compound, case, theory, remark, quadrupole coupling C_Q of ¹¹⁵In [MHz]
amorphous InGaZnO4, "In atom (bonded to 5 O and 1 H; to 6 O without the defect; 2.18 Å from the defect) at an O vacancy holding one H (charge +1; as H on metal; the missing O was bonded to 2 In and 1 Ga; nearest metals Ga at 1.8 Å, In at 2.2 Å, In at 3.0 Å, Ga at 3.7 Å and Ga at 3.7 Å)", HSE06 on r2SCAN geometries, "such values missed their lab check, which had only other elements; a learned potential made the glass", -338